Computed values

Crystal & Case & Theory & Remark & Quadrupole coupling constant C_Q of ¹¹⁵In [MHz] \\
\hline
low-density amorphous InGaZnO$_{4}$ (5.53 g/cm³) & In atom (bonded to 4 O and 1 H; to 4 O without the defect; 1.85 Å from the defect) at interstitial H (charge -1; as H on metal; nearest metals Zn at 1.7 Å, In at 1.9 Å, Ga at 3.1 Å, Ga at 3.4 Å and Zn at 3.4 Å) & HSE06 on r2SCAN geometries & such values missed their lab check, which had only other elements; a learned potential made the glass; usually not the lowest form at this charge & 140 \\